Simulation summary

| Crystal | Symmetry | Case | Method | Remark | Result | experimental value |
|---|---|---|---|---|---|---|
| Sr3Ga4(010) | Immm | thickness t = 7.1 Å | r²SCAN | - | average nearest-neighbor distance 2.855 Å; film thickness (nucleus to nucleus) 4.790 Å; min. internuclear distance 2.521 Å | - |
| Rb2PdSe2 | Immm | - | BEEF-vdW | - | incompressibility 25 GPa | - |
| ordered Al0.375Ga0.625P0.5As0.5 | P-1 | - | HISS+SOC | doubtful: it includes the strain energy of another functional's geometry | energy relative to the composition-weighted average of Al2PAs and Ga2PAs in their C2/m forms 15.32 meV/atom | - |
| ordered Mg0.6Zn0.4 | C2/m | Cd_Zn defect, substitution level 1/12 | vdW-DF-cx | doubtful: it includes the strain energy of another functional's geometry | substitution energy E_sub 0.08 eV | - |
| CuHg2GaTe4 | I-4 | neutral Te_Hg defect (site 1 of 2), supercell of 32 atoms | HSE12 | doubtful | theoretical largest E_g near the Fermi energy 0.983 eV; theoretical HOMO-LUMO energy gap ΔE_HL 0.983 eV | - |
| YbZnSn | - | slab model of the (11-20) surface, thickness of about 9 Å, with substitution of the outermost Sn by Pb | r²SCAN | - | density of states within about 0.2 eV of the Fermi energy 2.284 states/eV per atom | - |
| Rb2AuBr4 | P4/mmm | - | PET-OMAD-S (machine-learned potential) | - | incompressibility 11 GPa | - |
| HgZnS2 | Pm | neutral S vacancy (site 2 of 6), 24-atom cell | r²SCAN | - | mean radial shift ⟨Δr⟩ of the defect's first neighbours (negative if inward) -0.319 Å; largest displacement magnitude among host-lattice atoms 0.612 Å | - |
| MnAlSi | P4/nmm | (001) surface, 5.7 Å film | PBEsol | - | theoretical electronic band gap 0.00 eV | - |
| Ba2CuO3 | Immm | N_O defect (next to 1 Cu), doped with 16.7% nitrogen | optB88-vdW+U | - | density of states within about 0.4 eV of the Fermi energy 0.294 states/eV per atom | - |
| Ta2W2Mo3P7 | P3m1 | Fe_W defect (site 1 of 2), substitution level 1/8 | HSE06 | - | density of states within about 0.4 eV of the Fermi energy 0.265 states/eV per atom; spin polarization near E_F -3.12 %; net spin magnetisation per cell 2.965 μ_B; largest local spin magnetic moment μ_spin 2.873 μ_B | - |
| NiFe(110) | I4_1/amd | thickness t = 9.9 Å | HSE06 | - | magnetic moment per atom 2.04 μ_B/atom | - |
| ZrNbFeCo3 | R3m | - | PBEsol | doubtful | largest local spin magnetic moment μ_spin 1.633 μ_B | - |
| 1T-TiS2 | P-3m1 | Y substituting for Ti, 1 in 9 | rVV10 | - | density of states within about 0.4 eV of the Fermi energy 0.212 states/eV per atom | - |
| TaMn2Co3(010) | Cmmm | thickness t = 6.2 Å | PBEsol+SOC | - | work function Φ 4.72 eV | - |
| Cr3WMo2C6 | P3m1 | - | r²SCAN | - | lattice parameter along the a axis 2.828 Å; cell length c 16.22 Å | - |
| Zr4PtCu | P4/mmm | (110) surface, 4.6 Å film | optB88-vdW | doubtful: it includes the strain energy of another functional's geometry | γ_surf 1.81 J m⁻² | - |
| iridium diboride(100) | Pmmn | thickness t = 7.8 Å | MS-PBEl | - | work function Φ 5.11 eV | - |
| IrSn2(311) | Fm-3m | thickness t = 9.6 Å | HSEsol | - | work function Φ 4.79 eV | - |
| La2Ir3RhGe4 | P-4m2 | neutral Ir_Ge defect (site 3 of 3), supercell of 30 atoms | r2SCAN-L | - | density of states within about 0.4 eV of the Fermi energy 0.548 states/eV per atom | - |
| CdHgZnS3 | P2_1 | - | SevenNet-0 (machine-learned potential) | - | lowest zone-center optical phonon frequency (negative if imaginary) 38.18 cm⁻¹ | - |
| platinum monosilicide(101) | I4/mcm | thickness t = 8.0 Å | AM05 | - | work function Φ 4.47 eV | PtSi (Pnma): work function = 5.4 eV (approximate mid-value of reported values) |
| YMo2W2Cu3O12 | C2/m | - | HSE03 | - | density of states within about 0.4 eV of the Fermi energy 0.178 states/eV per atom; spin polarization near E_F -21.00 % | - |
| SrCdAsI | R-3m | free-standing 2D crystal, 2-layer slab | PBEsol | - | electron affinity 4.85 eV | - |
| TiTa2Nb3C3 | R3 | neutral V_Ti defect, 36-atom cell, chemical potentials of the pure elements | PBEsol | - | E_f 5.37 eV | - |
| Ta4Ga2N(100) | Pbam | thickness t = 10.8 Å | rev-vdW-DF2 | doubtful: it includes the strain energy of another functional's geometry | γ_surf 2.86 J m⁻² | - |
| La2AuIn8 | P4/mmm | Ba substituting for La, 1 in 8 | PBEsol | - | lattice parameter along the a axis 4.783 Å; cell length c 12.27 Å; ⟨d⟩ from the doped site to its 13 NNs 3.408 Å; ΔV/V (per-atom volumes) 0.978 % | - |
| BaB2GeO6 | R-3 | Al substituting for Ge, 1 in 7 | HISS | - | theoretical largest E_g near the Fermi energy 6.227 eV; theoretical HOMO-LUMO energy gap ΔE_HL 0.492 eV; net spin magnetisation per cell 1 μ_B; largest local spin magnetic moment μ_spin 0.105 μ_B | - |
| ordered In0.25Al0.75Sb | R3m | Si_Sb defect (site 1 of 4), doped with 25% silicon | r²SCAN | - | lattice parameter along the a axis 4.339 Å; cell length c 42.86 Å; ⟨d⟩ from the doped site to its 4 NNs 2.593 Å; ΔV/V (per-atom volumes) -5.740 % | - |
| Sn4Sb2TeSe | Fmm2 | neutral Sn vacancy (next to 2 Sb, 2 Se and 2 Te), 32-atom cell | PBEsol | - | density of states within about 0.4 eV of the Fermi energy 0.440 states/eV per atom | - |
| InGaAlP3(010) | Cc | thickness t = 17.8 Å | WC | doubtful: it includes the strain energy of another functional's geometry | γ_surf 0.92 J m⁻² | - |
| Zr3Se(110) | I-4 | thickness t = 7.8 Å | HSE06 | - | density of states within about 0.2 eV of the Fermi energy 0.696 states/eV per atom | - |